Calculations on CaLiAuAl (#36) with PET-OMat-S (machine-learned potential) yield a lowest optical phonon at the zone centre (negative if imaginary) of 57.99 cm⁻¹.

With r2SCAN, we obtain for Ge<sub>3</sub>Sn (#164) a volume of 25.8 Å³ per atom.

With PET-MAD-S 1.6 (machine-learned potential), we obtain for Nb<sub>4</sub>Ru (#87) a volume of 17.1 Å³ per atom.

With r2SCAN+SOC, we obtain for Ti<sub>5</sub>VAl<sub>2</sub>C<sub>4</sub> (#156) a volume of 12.3 Å³ per atom.